Calculated properties

DFT (LDA) run on Mo2PtRh (Pmm2, orthorhombic), under biaxial strain of +1.6% in the (100) plane finished: D(E) averaged from about 0.2 eV below to about 0.2 eV above E_F = 0.913 states/eV per atom
DFT (LDA) run on AsIW (P-6m2, hexagonal) finished: D(E) averaged from about 0.2 eV below to about 0.2 eV above E_F = 0.773 states/eV per atom
WC run on wolfram (W) (Im-3m, cubic) finished: D(E) averaged from about 0.2 eV below to about 0.2 eV above E_F = 0.459 states/eV per atom, average Fermi velocity = 8.046 10⁵ m/s
DFT-PBE run on In2GaAl3P6 (Cm) finished: atomic volume = 23 Å³/atom